Simulation summary

Crystal & Symmetry & Method & Result \\
\hline
C9H12CuN4O6 & P-1 & r²SCAN+rVV10 & zz component of the Cu electric-field-gradient tensor in its principal axis system -13.1 ×10²¹ V/m²; Cu-site field-gradient asymmetry parameter 0.10; Cu NQCC (absolute value) 69.5 MHz; max. NQR freq. (Cu) 34.8 MHz \\
CaPt2In5 & Immm & r²SCAN & zz component of the Ca electric-field-gradient tensor in its principal axis system 3.58 ×10²¹ V/m²; Ca-site field-gradient asymmetry parameter 0.34; Ca NQCC (absolute value) 3.54 MHz; max. NQR freq. (Ca) 0.749 MHz \\
Tl4Y3US8 & R-3m, #166 & r²SCAN+rVV10 & zz component of the Y electric-field-gradient tensor in its principal axis system 1.88 ×10²¹ V/m²; Y-site field-gradient asymmetry parameter 0.16 \\
Cr$_{3}$PdN & No. 115 & r²SCAN & zz component of the N electric-field-gradient tensor in its principal axis system 1.52 ×10²¹ V/m²; N-site field-gradient asymmetry parameter 0.00; N NQCC (absolute value) 0.753 MHz; max. NQR freq. (N) 0.565 MHz \\
Sc$_{3}$Ag$_{2}$Zn$_{4}$ & No. 12 & r²SCAN & zz component of the Ag electric-field-gradient tensor in its principal axis system 13.3 ×10²¹ V/m²; Ag-site field-gradient asymmetry parameter 0.01 \\
Ni$_{2}$Se$_{2}$BrCl & No. 25 & r²SCAN+rVV10 & zz component of the Br electric-field-gradient tensor in its principal axis system -31.5 ×10²¹ V/m²; Br-site field-gradient asymmetry parameter 0.28; Br NQCC (absolute value) 235 MHz; max. NQR freq. (Br) 119 MHz; zz component of the Cl electric-field-gradient tensor in its principal axis system -14.3 ×10²¹ V/m²; Cl-site field-gradient asymmetry parameter 0.02 \\
Au2Sb & C2/m & r²SCAN & zz component of the Sb electric-field-gradient tensor in its principal axis system -4.68 ×10²¹ V/m²; Sb-site field-gradient asymmetry parameter 0.13; Sb NQCC (absolute value) 61.4 MHz; max. NQR freq. (Sb) 18.4 MHz \\
Pt2Mo-type MoNi$_{2}$ & No. 71 & r²SCAN & zz component of the Mo electric-field-gradient tensor in its principal axis system -1.56 ×10²¹ V/m²; Mo-site field-gradient asymmetry parameter 0.62; Mo NQCC (absolute value) 0.832 MHz; max. NQR freq. (Mo) 0.234 MHz; zz component of the Ni electric-field-gradient tensor in its principal axis system 3.13 ×10²¹ V/m²; Ni-site field-gradient asymmetry parameter 0.85 \\
LaCo$_{6}$Zn$_{6}$ & No. 71 & r²SCAN & zz component of the La electric-field-gradient tensor in its principal axis system 5.93 ×10²¹ V/m²; La-site field-gradient asymmetry parameter 0.97; La NQCC (absolute value) 29.5 MHz; max. NQR freq. (La) 5.68 MHz \\
Mn$_{2}$Pd$_{3}$Ag & No. 123 & r²SCAN & zz component of the Mn electric-field-gradient tensor in its principal axis system -1.45 ×10²¹ V/m²; Mn-site field-gradient asymmetry parameter 0.00; Mn NQCC (absolute value) 11.6 MHz; max. NQR freq. (Mn) 3.47 MHz; zz component of the Ag electric-field-gradient tensor in its principal axis system -1.08 ×10²¹ V/m²; Ag-site field-gradient asymmetry parameter 0.00 \\
Ag2ZnGa5 & C2/m & r²SCAN & zz component of the Zn electric-field-gradient tensor in its principal axis system -3.45 ×10²¹ V/m²; Zn-site field-gradient asymmetry parameter 0.10; Zn NQCC (absolute value) 10.2 MHz; max. NQR freq. (Zn) 3.05 MHz \\
hexagonal Na3P & P63/mmc & r²SCAN & zz component of the P electric-field-gradient tensor in its principal axis system 0.91 ×10²¹ V/m²; P-site field-gradient asymmetry parameter 0.00 \\
TlInPo$_{2}$ & No. 140 & r²SCAN+rVV10 & zz component of the Po electric-field-gradient tensor in its principal axis system -61.9 ×10²¹ V/m²; Po-site field-gradient asymmetry parameter 0.29 \\
RbCoIrCl$_{6}$ & No. 5 & r²SCAN+U+rVV10 & zz component of the Rb electric-field-gradient tensor in its principal axis system -4.64 ×10²¹ V/m²; Rb-site field-gradient asymmetry parameter 0.01; Rb NQCC (absolute value) 15.0 MHz; max. NQR freq. (Rb) 7.50 MHz; zz component of the Co electric-field-gradient tensor in its principal axis system 8.69 ×10²¹ V/m²; Co-site field-gradient asymmetry parameter 0.06 \\
Rb$_{2}$KMnCl$_{6}$ & No. 14 & r²SCAN+U+rVV10 & zz component of the Rb electric-field-gradient tensor in its principal axis system 1.77 ×10²¹ V/m²; Rb-site field-gradient asymmetry parameter 0.50; Rb NQCC (absolute value) 5.73 MHz; max. NQR freq. (Rb) 2.98 MHz; zz component of the K electric-field-gradient tensor in its principal axis system -2.19 ×10²¹ V/m²; K-site field-gradient asymmetry parameter 0.36 \\
FeCoGa2 & P4/mmm & r²SCAN & zz component of the Ga electric-field-gradient tensor in its principal axis system 1.00 ×10²¹ V/m²; Ga-site field-gradient asymmetry parameter 0.88; Ga NQCC (absolute value) 4.15 MHz; max. NQR freq. (Ga) 2.33 MHz \\
LaBiO3 & R-3 & r²SCAN & zz component of the La electric-field-gradient tensor in its principal axis system 8.69 ×10²¹ V/m²; La-site field-gradient asymmetry parameter 0.00; La NQCC (absolute value) 43.3 MHz; max. NQR freq. (La) 9.27 MHz; zz component of the Bi electric-field-gradient tensor in its principal axis system -53.0 ×10²¹ V/m²; Bi-site field-gradient asymmetry parameter 0.00 \\
UHSBr & No. 160 & r²SCAN+rVV10 & zz component of the H electric-field-gradient tensor in its principal axis system -0.56 ×10²¹ V/m²; H-site field-gradient asymmetry parameter 0.00; H NQCC (absolute value) 0.039 MHz; max. NQR freq. (H) 0.029 MHz; zz component of the S electric-field-gradient tensor in its principal axis system -0.65 ×10²¹ V/m²; S-site field-gradient asymmetry parameter 0.00 \\
RhAuZn$_{4}$ & No. 71 & r²SCAN & zz component of the Rh electric-field-gradient tensor in its principal axis system -2.22 ×10²¹ V/m²; Rh-site field-gradient asymmetry parameter 0.80; zz component of the Zn electric-field-gradient tensor in its principal axis system 4.29 ×10²¹ V/m²; Zn-site field-gradient asymmetry parameter 0.09; Zn NQCC (absolute value) 12.6 MHz; max. NQR freq. (Zn) 3.79 MHz \\
Ca$_{2}$Pd$_{4}$Ga$_{3}$Si & No. 115 & r²SCAN & zz component of the Ca electric-field-gradient tensor in its principal axis system 0.78 ×10²¹ V/m²; Ca-site field-gradient asymmetry parameter 0.32; Ca NQCC (absolute value) 0.771 MHz; max. NQR freq. (Ca) 0.163 MHz; zz component of the Si electric-field-gradient tensor in its principal axis system -2.44 ×10²¹ V/m²; Si-site field-gradient asymmetry parameter 0.00 \\
CaNiCuGe$_{2}$ & No. 119 & r²SCAN & zz component of the Ca electric-field-gradient tensor in its principal axis system -0.22 ×10²¹ V/m²; Ca-site field-gradient asymmetry parameter 0.00; Ca NQCC (absolute value) 0.214 MHz; max. NQR freq. (Ca) 0.046 MHz; zz component of the Ni electric-field-gradient tensor in its principal axis system 0.28 ×10²¹ V/m²; Ni-site field-gradient asymmetry parameter 0.00 \\
CaRhAu & No. 74 & r²SCAN & zz component of the Ca electric-field-gradient tensor in its principal axis system 0.34 ×10²¹ V/m²; Ca-site field-gradient asymmetry parameter 0.94; Ca NQCC (absolute value) 0.338 MHz; max. NQR freq. (Ca) 0.065 MHz; zz component of the Rh electric-field-gradient tensor in its principal axis system -6.42 ×10²¹ V/m²; Rh-site field-gradient asymmetry parameter 0.51 \\
Sc$_{3}$IrIn$_{3}$Sn$_{2}$ & No. 189 & r²SCAN & zz component of the Sc electric-field-gradient tensor in its principal axis system -1.85 ×10²¹ V/m²; Sc-site field-gradient asymmetry parameter 0.19; Sc NQCC (absolute value) 9.83 MHz; max. NQR freq. (Sc) 2.10 MHz; zz component of the In electric-field-gradient tensor in its principal axis system -15.2 ×10²¹ V/m²; In-site field-gradient asymmetry parameter 0.19 \\
Li2Pb3US6 & C2/m & r²SCAN & zz component of the Li electric-field-gradient tensor in its principal axis system -0.032 ×10²¹ V/m²; Li-site field-gradient asymmetry parameter 0.34; Li NQCC (absolute value) 0.031 MHz; max. NQR freq. (Li) 0.016 MHz \\
YbRu3B2 & P6/mmm & r²SCAN & zz component of the Ru electric-field-gradient tensor in its principal axis system 6.79 ×10²¹ V/m²; Ru-site field-gradient asymmetry parameter 0.93; Ru NQCC (absolute value) 75.6 MHz; max. NQR freq. (Ru) 20.2 MHz; zz component of the B electric-field-gradient tensor in its principal axis system -0.16 ×10²¹ V/m²; B-site field-gradient asymmetry parameter 0.00 \\
La$_{2}$Cu & No. 63 & r²SCAN & zz component of the Cu electric-field-gradient tensor in its principal axis system -2.10 ×10²¹ V/m²; Cu-site field-gradient asymmetry parameter 0.12; Cu NQCC (absolute value) 11.2 MHz; max. NQR freq. (Cu) 5.60 MHz \\
Ba$_{2}$Sr$_{2}$Ca$_{3}$ & No. 166 & r²SCAN & zz component of the Ba electric-field-gradient tensor in its principal axis system -1.20 ×10²¹ V/m²; Ba-site field-gradient asymmetry parameter 0.00; Ba NQCC (absolute value) 6.87 MHz; max. NQR freq. (Ba) 3.44 MHz; zz component of the Sr electric-field-gradient tensor in its principal axis system 1.93 ×10²¹ V/m²; Sr-site field-gradient asymmetry parameter 0.00 \\
Mg$_{2}$PdAu$_{4}$ & No. 139 & r²SCAN & zz component of the Mg electric-field-gradient tensor in its principal axis system 1.80 ×10²¹ V/m²; Mg-site field-gradient asymmetry parameter 0.40; Mg NQCC (absolute value) 8.65 MHz; max. NQR freq. (Mg) 2.52 MHz; zz component of the Pd electric-field-gradient tensor in its principal axis system -5.86 ×10²¹ V/m²; Pd-site field-gradient asymmetry parameter 0.00 \\
NiPdGe & No. 129 & r²SCAN & zz component of the Ni electric-field-gradient tensor in its principal axis system 1.49 ×10²¹ V/m²; Ni-site field-gradient asymmetry parameter 0.00; Ni NQCC (absolute value) 5.85 MHz; max. NQR freq. (Ni) 2.93 MHz; zz component of the Ge electric-field-gradient tensor in its principal axis system -3.67 ×10²¹ V/m²; Ge-site field-gradient asymmetry parameter 0.00 \\
Sr$_{2}$Pd$_{2}$Al & No. 43 & r²SCAN & zz component of the Sr electric-field-gradient tensor in its principal axis system -7.07 ×10²¹ V/m²; Sr-site field-gradient asymmetry parameter 0.81; Sr NQCC (absolute value) 52.1 MHz; max. NQR freq. (Sr) 8.21 MHz; zz component of the Al electric-field-gradient tensor in its principal axis system -1.89 ×10²¹ V/m²; Al-site field-gradient asymmetry parameter 0.50 \\
Fe$_{2}$CoPd$_{3}$ & No. 65 & r²SCAN & zz component of the Fe electric-field-gradient tensor in its principal axis system -0.40 ×10²¹ V/m²; Fe-site field-gradient asymmetry parameter 0.91; zz component of the Co electric-field-gradient tensor in its principal axis system -3.00 ×10²¹ V/m²; Co-site field-gradient asymmetry parameter 0.77; Co NQCC (absolute value) 30.5 MHz; max. NQR freq. (Co) 6.12 MHz \\
CrTi$_{3}$S$_{6}$ & No. 163 & r²SCAN & zz component of the Cr electric-field-gradient tensor in its principal axis system -1.10 ×10²¹ V/m²; Cr-site field-gradient asymmetry parameter 0.00; Cr NQCC (absolute value) 4.00 MHz; max. NQR freq. (Cr) 2.00 MHz; zz component of the S electric-field-gradient tensor in its principal axis system 2.90 ×10²¹ V/m²; S-site field-gradient asymmetry parameter 0.59 \\